DFT results

| Compound | Space group | Case | Theory | Result |
|---|---|---|---|---|
| ordered Ba0.25Sr0.75TiO3 (211) surface | I4mm | - | r2SCAN | surface energy 1.2 J/m2 |
| OsCa3LiO6 | R-3c | double counting: following, kelvin: 600, wavelength: 200 | r2SCAN+DMFT at 600 K with no U on the anions, paramagnetic, at long wavelengths | long-wave refractive index by DMFT 2.66 |